{"compound": "La₆WO₁₂", "space_group": "R-3", "method": "phonons at Γ and the response to a field (r2SCAN)", "static dielectric constant used in AMSET": 26.1, "effective POP energy [meV]": 64}
{"compound": "chalcopyrite AgAlS2", "space_group": "I-42d", "method": "phonons at Γ and the response to a field (r2SCAN)", "static dielectric constant used in AMSET": 7.6, "effective POP energy [meV]": 42}